First-principles data

[r2SCAN+U] trigonal InGaVF6(11-20) (P312), F-terminated, with F, F and InGaV beneath, from the bulk band edges: CBM depth below vacuum = 2.50 eV
[r2SCAN+rVV10] alpha-mercury(II) iodide(114), terminated by a half-occupied layer of I, with a half-occupied layer of Hg, a half-occupied layer of I and I beneath, from the bulk band edges: CBM depth below vacuum = 4.91 eV